When a dilute P impurity in L12 Cu3Al [Pm-3m, #221] is calculated with r2SCAN (remark: it replaces Al), the heat of solution at saturation is 1.28 eV and the change of volume is -1.3 Å³ per solute atom.
We ran r²SCAN+U on a 2H delafossite CuCrO2(10-11) slab (outermost layer half a layer of Cr, subsurface O, from the bulk band edges) and found that its ionization energy is 4.3 eV.
We ran r²SCAN with HSE06 band edges on Sn on In's site in Sc2In4O9 [P-3c1] (site 4d at 1/3 2/3 0.31, in the growth that favours it most) and found that its formation energy with Fermi level at valence band top (charge +1) is -3.16 eV and its formation energy with Fermi level at valence band top (charge 0) is 0.82 eV.
We ran HSE06 on Ca substituting for Zr neighboring Cl substituting for O in monoclinic ZrO2 [P21/c, #14] (remark: the host may rearrange around Ca_Zr–Cl_O(+3); Ca_Zr–Cl_O(+3) may not be converged) and found that its net spin moment (charge +3) is 0 μB.
We ran r2SCAN on a dilute Si impurity in hexagonal W2N [P63/mmc, #194] (remark: it replaces W) and found that its heat of solution at saturation is 3.04 eV and its change of volume is -1.0 Å³ per solute atom.
When a cubic SnP(111) slab (outermost layer Sn, subsurface P) is calculated with r2SCAN, the work function is 4.5 eV.
When an orthorhombic Bi2MoO6(110) slab [Pca21, #29] (outermost layer O, subsurface BiO2, from the bulk band edges) is calculated with HSE06, the electron affinity is 3.8 eV.
We ran r²SCAN+rVV10 with HSE06 band edges on the Hg vacancy in cubic ordered Mg0.25Hg0.75Te [P-43m, #215] (in the growth environment that most promotes this defect) (remark: further charges may be stable) and found that its formation energy with Fermi level in mid gap is 1.30 eV.
As measured, Ti (phase not stated) has a mean surface energy of 1.69 J/m² (at the melting point). We ran r2SCAN on a hexagonal Ti(10-10) slab [P6/mmm, #191] (outermost layer half a layer of Ti, subsurface Ti) and found that its surface energy is 2.5 J/m².
When the Bi vacancy in triclinic Y3BiO7 [P-1, #2] (1b site (0, 0, 0.5)) is calculated with r²SCAN with HSE06 band edges, the unpaired electrons (charge +3) is 0.00, the unpaired electrons (charge +2) is 1, the unpaired electrons (charge +1) is 0.00, the unpaired electrons (charge -1) is 2, the unpaired electrons (charge -2) is 1 and the unpaired electrons (charge -5) is 0.00.
When an orthorhombic BaLaCuSe3(001) slab [Pnma, #62] (outermost layer Ba, subsurface Se, from the bulk band edges) is calculated with HSE06, the electron affinity is 1.5 eV.
When a monoclinic LuCu2O4(110) slab [C2/c, #15] (outermost layer half a layer of Cu, subsurface LuO, from the bulk band edges) is calculated with r2SCAN, the ionization energy is 5.7 eV.
We ran r2SCAN on an orthorhombic Cs2Li3GaO4(010) slab [Ibam, #72] (outermost layer Li, subsurface Cs) and found that its outer atoms move out from slab middle (Li) is -0.41 Å.
We ran HSE06 on Al substituting for La neighboring N substituting for O in A-La2O3 (remark: the host may rearrange around Al_La–N_O(+7); Al_La–N_O(+7) may not be converged; the host may rearrange around N_O(+7); N_O(+7) may not be converged) and found that its binding energy (positive if they attract) (Fermi level at the host's own trapped hole's level) is 1.25 eV.
When the (001) surface of Cu(IO3)2 [P21/m] (ending in 2 O over I) is calculated with r²SCAN+rVV10, the theoretical gap at face is 1.08 eV.
When Li on Cd's site in Cd2ZnTe2Se [Cmc21] is calculated with HSE06, the transition level above valence band (0/-1) is 0.06 eV and the transition level below conduction band (0/-1) is 1.69 eV.